{"compound": "thermal ALD of Ru on Ru(0001) from Ru(CH2CHCHCH2)(PhEt), then O3, then H2", "system": "doses: 10 Pa for 2 s then 100 Pa for 10 s then 100 Pa for 10 s, with 5 s purges, PhEt: ethylbenzene", "method": "a mean-field microkinetic model on optB88-vdW//rev-vdW-DF2 (worse than guessing on published processes)", "remark": "this model missed its lab check; the precursor already loosens a ligand as it lands; the model has no sink for the precursor's carbon, so any that stays limits growth; self-limited growth; may be a numerical spike", "net Ru GPC at 300 °C [atoms/nm²]": 1.8}
{"compound": "thermal ALD of RuSi on Ru/Si-terminated CsCl-type RuSi(110) from Ru(tmm)(CO)3, then SiH3CH3", "system": "doses: 10 Pa for 2 s then 100 Pa for 10 s, with 5 s purges, tmm: trimethylenemethane", "method": "a mean-field microkinetic model on rev-vdW-DF2 (worse than guessing on published processes)", "remark": "this model missed its lab check; the model has no sink for the precursor's carbon, so any that stays limits growth; no growth of RuSi, with solid C favoured; that may be false, as this functional puts deposition too far uphill", "net Ru GPC at 200 °C [atoms/nm²]": 0.00, "net Si GPC at 200 °C [atoms/nm²]": 0.00, "net Ru GPC at 300 °C [atoms/nm²]": 0.00, "net Si GPC at 300 °C [atoms/nm²]": 0.00, "net Ru GPC at 400 °C [atoms/nm²]": 0.00, "net Si GPC at 400 °C [atoms/nm²]": 0.00}